Calculated properties

## Au2HfAl (Fm-3m)
r2SCAN results
Au-5d N(E$_F$) per eV per Au atom: 0.059
Hf-5d N(E$_F$) per eV per Hf atom: 0.48
Al-3p N(E$_F$) per eV per Al atom: 0.21

## LaTa$_2$Ir$_2$ (I4/mmm, tetragonal)
r2SCAN results
La-5d N(E$_F$) per eV per La atom: 0.81
La-4f N(E$_F$) per eV per La atom: 0.10
Ta-5d N(E$_F$) per eV per Ta atom: 0.56
Ir-5d N(E$_F$) per eV per Ir atom: 0.20

## CaZn$_6$Ga$_6$ (Immm, orthorhombic)
r2SCAN results
Ca-3d N(E$_F$) per eV per Ca atom: 0.24
Zn-3d N(E$_F$) per eV per Zn atom: 0.011
Ga-4s N(E$_F$) per eV per Ga atom: 0.10
Ga-4p N(E$_F$) per eV per Ga atom: 0.25

## Sc$_4$SnSiC$_2$ (P-6m2, hexagonal)
r2SCAN results
Sc-3d N(E$_F$) per eV per Sc atom: 0.22
Sn-5s N(E$_F$) per eV per Sn atom: 0.033
Sn-5p N(E$_F$) per eV per Sn atom: 0.26
Si-3p N(E$_F$) per eV per Si atom: 0.33
C-2p N(E$_F$) per eV per C atom: 0.012

## Na$_3$PaPu$_2$Se$_6$ (C2/m, monoclinic)
r2SCAN+rVV10 results
Pa-6d N(E$_F$) per eV per Pa atom: 0.30
Pa-5f N(E$_F$) per eV per Pa atom: 0.77
Pu-6d N(E$_F$) per eV per Pu atom: 0.16
Pu-5f N(E$_F$) per eV per Pu atom: 3.39
Se-4p N(E$_F$) per eV per Se atom: 0.027

## Eu3PbN (Pm-3m, #221)
r2SCAN+rVV10 results
Eu-5d N(E$_F$) per eV per Eu atom: 0.31
Eu-4f N(E$_F$) per eV per Eu atom: 2.58
Pb-6s N(E$_F$) per eV per Pb atom: 0.003
Pb-6p N(E$_F$) per eV per Pb atom: 0.35
N-2p N(E$_F$) per eV per N atom: 0.27

## Ba$_5$V$_5$O$_{14}$ (P1, triclinic)
r2SCAN+U results
Ba-5d N(E$_F$) per eV per Ba atom: 0.010
V-3d N(E$_F$) per eV per V atom: 0.13
O-2p N(E$_F$) per eV per O atom: 0.019

## V9Mo (C2/m)
r2SCAN results
V-3d N(E$_F$) per eV per V atom: 1.17
Mo-4d N(E$_F$) per eV per Mo atom: 0.46

## EuMnOsP$_2$ (I-4m2, tetragonal)
r2SCAN results
Eu-5d N(E$_F$) per eV per Eu atom: 0.43
Eu-4f N(E$_F$) per eV per Eu atom: 0.53
Mn-3d N(E$_F$) per eV per Mn atom: 0.51
Os-5d N(E$_F$) per eV per Os atom: 0.51
P-3p N(E$_F$) per eV per P atom: 0.22

## Sr$_2$CeTi$_2$O$_7$ (I4/mmm, tetragonal)
r2SCAN+U results
Sr-4d N(E$_F$) per eV per Sr atom: 0.008
Ce-5d N(E$_F$) per eV per Ce atom: 0.038
Ce-4f N(E$_F$) per eV per Ce atom: 1.95
Ti-3d N(E$_F$) per eV per Ti atom: 0.20
O-2p N(E$_F$) per eV per O atom: 0.010

## La$_3$Y$_3$ScSe$_8$ (R-3m, rhombohedral)
r2SCAN+rVV10 results
La-5d N(E$_F$) per eV per La atom: 0.72
La-4f N(E$_F$) per eV per La atom: 0.18
Y-4d N(E$_F$) per eV per Y atom: 0.59
Sc-3d N(E$_F$) per eV per Sc atom: 1.40
Se-4p N(E$_F$) per eV per Se atom: 0.061

## La$_5$CuZn$_4$ (P4/mmm, tetragonal)
r2SCAN results
La-5d N(E$_F$) per eV per La atom: 1.40
La-4f N(E$_F$) per eV per La atom: 0.13
Cu-3d N(E$_F$) per eV per Cu atom: 0.16
Zn-3d N(E$_F$) per eV per Zn atom: 0.019

## BaMg$_2$Ge$_2$ (I4/mmm, tetragonal)
r2SCAN results
Ba-5d N(E$_F$) per eV per Ba atom: 0.25
Ge-4s N(E$_F$) per eV per Ge atom: 0.026
Ge-4p N(E$_F$) per eV per Ge atom: 0.22

## Sr3Pd2Au9 (Immm)
r2SCAN results
Sr-4d N(E$_F$) per eV per Sr atom: 0.31
Pd-4d N(E$_F$) per eV per Pd atom: 0.29
Au-5d N(E$_F$) per eV per Au atom: 0.082

## Ta3NbMn8 (P3m1)
r2SCAN results
Ta-5d N(E$_F$) per eV per Ta atom: 0.89
Nb-4d N(E$_F$) per eV per Nb atom: 0.95
Mn-3d N(E$_F$) per eV per Mn atom: 0.54

## Nb$_2$V$_3$Ga (R-3m, rhombohedral)
r2SCAN results
Nb-4d N(E$_F$) per eV per Nb atom: 0.77
V-3d N(E$_F$) per eV per V atom: 1.22
Ga-4s N(E$_F$) per eV per Ga atom: 0.013
Ga-4p N(E$_F$) per eV per Ga atom: 0.13

## Rh$_2$Pt$_3$Sn (Fddd, orthorhombic)
r2SCAN results
Rh-4d N(E$_F$) per eV per Rh atom: 1.37
Pt-5d N(E$_F$) per eV per Pt atom: 0.74
Sn-5s N(E$_F$) per eV per Sn atom: 0.055
Sn-5p N(E$_F$) per eV per Sn atom: 0.17

## PdIrSe$_4$ (P2/m, monoclinic)
r2SCAN+rVV10 results
Pd-4d N(E$_F$) per eV per Pd atom: 0.19
Ir-5d N(E$_F$) per eV per Ir atom: 0.36
Se-4p N(E$_F$) per eV per Se atom: 0.26

## PdRhTe (Pnma)
r2SCAN results
Pd-4d N(E$_F$) per eV per Pd atom: 0.33
Rh-4d N(E$_F$) per eV per Rh atom: 0.68
Te-5s N(E$_F$) per eV per Te atom: 0.041
Te-5p N(E$_F$) per eV per Te atom: 0.39

## indium (I4/mmm, tetragonal)
r2SCAN results
In-5s N(E$_F$) per eV per In atom: 0.13
In-5p N(E$_F$) per eV per In atom: 0.27

## Ca3RhAg2 (Cmmm)
r2SCAN results
Ca-3d N(E$_F$) per eV per Ca atom: 0.31
Rh-4d N(E$_F$) per eV per Rh atom: 0.42
Ag-4d N(E$_F$) per eV per Ag atom: 0.023

## HfCo4Al8 (I4/mmm)
r2SCAN results
Hf-5d N(E$_F$) per eV per Hf atom: 0.60
Co-3d N(E$_F$) per eV per Co atom: 0.90
Al-3p N(E$_F$) per eV per Al atom: 0.21

## Ni$_4$CuAl$_2$ (P2$_1$/m, monoclinic)
r2SCAN results
Ni-3d N(E$_F$) per eV per Ni atom: 0.65
Cu-3d N(E$_F$) per eV per Cu atom: 0.12
Al-3p N(E$_F$) per eV per Al atom: 0.27

## LaYTe$_2$ (R3m, rhombohedral)
r2SCAN+rVV10 results
La-5d N(E$_F$) per eV per La atom: 0.60
La-4f N(E$_F$) per eV per La atom: 0.11
Y-4d N(E$_F$) per eV per Y atom: 0.54
Te-5s N(E$_F$) per eV per Te atom: 0.004
Te-5p N(E$_F$) per eV per Te atom: 0.036